- TiS (P4/nmm, tetragonal), constrained to the ZrS lattice: GGA-PBEsol mean distance to the nearest neighbour 2.448 Å, mean distance from the Ti site to its 6 nearest neighbours 2.617 Å
- CaAl2Ga2 (P-3m1), on the lattice of CaAl2Si2: GGA-PBEsol mean distance to the nearest neighbour 2.619 Å, mean distance from the Ga site to its 4 nearest neighbours 2.547 Å
- HfC (Fm-3m, cubic), constrained to the TaC lattice: GGA-PBEsol mean distance to the nearest neighbour 2.222 Å, mean distance from the Hf site to its 6 nearest neighbours 2.222 Å
- YC6 (Pm-3m, cubic), constrained to the YB6 lattice: r2SCAN meta-GGA mean distance to the nearest neighbour 1.540 Å, mean distance from the C site to its 5 nearest neighbours 1.837 Å
- Na2HgO2 (I4/mmm, tetragonal), (001) biaxial strain, ε∥ = -4.5%, ε⊥ = 0: GGA-PBEsol mean distance to the nearest neighbour 2.114 Å
- Rb2HgO2 (I4/mmm, tetragonal), constrained to the Cs2HgO2 lattice: GGA-PBEsol mean distance to the nearest neighbour 2.316 Å, mean distance from the Rb site to its 5 nearest neighbours 3.066 Å
- WRu2In (Fm-3m, cubic), constrained to the WRu2Al lattice: GGA-PBEsol mean distance to the nearest neighbour 2.628 Å, mean distance from the In site to its 8 nearest neighbours 2.628 Å
- InAlPSb (P3m1, trigonal), constrained to the InAlAsSb lattice: GGA-PBEsol mean distance to the nearest neighbour 2.532 Å, mean distance from the P site to its 4 nearest neighbours 2.576 Å